{"formula": "TiNb6Ga", "sg": "Amm2", "xc": "r²SCAN", "single-crystal elastic constant C11 [GPa]": 227, "single-crystal elastic constant C12 [GPa]": 133, "single-crystal elastic constant C13 [GPa]": 135, "single-crystal elastic constant C22 [GPa]": 192, "single-crystal elastic constant C23 [GPa]": 146, "single-crystal elastic constant C33 [GPa]": 188}